Computed values

[HISS+SOC] Li2AgTlCl6 (R3), In_Tl defect, site fraction 1/4 (remark: doubtful): computed max. energy gap near EF = 3.383 eV